- α-quartz SiO2 (space group P3221), Os on Si's site, charge +1, spin 1/2, about C2 symmetry, nucleus: O with 1 Si at 1.67 Å and 1 Os at 1.83 Å, 1.83 Å from the atom with the most spin, mean of 2 alike: r²SCAN on HSE06 geometries ¹⁷O NQCC -6.44 MHz, site spin magnetisation (Voronoi-cell integration) 0.091 electrons
- monoclinic HfO2 (space group P21/c), N on O's site next to N on O's site, charge -1, spin 1/2, on the O site with 4 Hf at a mean 2.20 Å and the O site with 4 Hf at a mean 2.20 Å, about Ci symmetry, nucleus: O with 3 Hf at 2.03 to 2.11 Å, 2.94 Å from the atom with the most spin, mean of 2 alike: r²SCAN on HSE06 geometries (remark: this charge is never the stable one) ¹⁷O NQCC -0.61 MHz, site spin magnetisation (Voronoi-cell integration) 0.006 electrons
- α-Al2O3 (space group R-3c, No. 167), magnesium-hydrogen pair (Mg_Al–H_i), charge +2, spin 1, about C1 symmetry, nucleus: O with 4 Al at 1.88 to 2.03 Å, 4.47 Å from the atom with the most spin: r²SCAN on HSE06 geometries ¹⁷O NQCC -1.30 MHz, site spin magnetisation (Voronoi-cell integration) 0.176 electrons